{"formula": "MoGeO2", "sg": "C2/m, No. 12", "case": "-3% biaxial strain parallel to (010)", "xc": "DFT (LDA)", "remark": "without LO-TO splitting", "highest optical phonon frequency at Γ [1/cm]": 653}
{"formula": "ordered Hg0.2Zn0.8Te0.2S0.8", "sg": "P1, No. 1", "xc": "DFT-PBEsol", "volume per atom [Å3/atom]": 21.8}